First-principles data

Task: estimate the transition-state theory on rev-vdW-DF2//r2SCAN+rVV10 result for pentakis(dimethylamido)tantalum adsorbed on a full inhibitor layer of butanethiol (bound by BuSH → C4H9S* + ½ H2; 6.1 per nm²) on clean W(110) (lateral cell area 1.48 nm², under 10 Pa of gas) (remark: not checked against measurements; with estimated vibrations).
Answer: common logarithm of the fraction of sites occupied by the intact molecule at equilibrium at 250 °C, disregarding reactions -12.1

Task: estimate the transition-state theory on HSE06-D3(BJ)//r2SCAN+rVV10 result for trimethylgallium adsorbed on a full inhibitor layer of (dimethylamino)trimethylsilane (bound by SiMe3(NMe2) + H* → SiC3H9* + C2H7N; 2.5 per nm²), less one molecule per cell, on non-crystalline HfO2 with 6.7 surface OH groups per square nanometer (lateral cell area 1.19 nm², under 10 Pa of gas) (remark: not checked against measurements; one patch of a glass that a learned potential made; with estimated vibrations).
Answer: common logarithm of the fraction of sites occupied by the intact molecule at equilibrium at 250 °C, disregarding reactions -4.3

Q: What does transition-state theory on r2SCAN+rVV10 give for MoCl5 adsorbed on a full inhibitor layer of 1,2-ethanedithiol (bound by ethanedithiol → C2H5S2* + ½ H2; 3.4 per nm²), less one molecule per cell, on bare TiN(100) (1.78 nm² cell, gas at 10 Pa) (remark: not checked against measurements; the reference layer relaxed to a lower form; with estimated vibrations)?
A: The common logarithm of the fraction of sites occupied by the intact molecule at equilibrium at 400 °C, disregarding reactions is 0.0.

Q: What does transition-state theory on optB88-vdW//r2SCAN+rVV10 give for HfCl4 adsorbed on a full inhibitor layer of phenol (bound by phenol + OH* → C6H5O* + H2O; 4.1 per nm²) on non-crystalline SiO2 with 4.1 surface OH groups per square nanometer (lateral cell area 1.45 nm², under 10 Pa of gas) (remark: not checked against measurements; one patch of a glass that a learned potential made; the slab has a lower form; with estimated vibrations)?
A: The common logarithm of the fraction of sites occupied by the intact molecule at equilibrium at 250 °C, disregarding reactions is -6.6.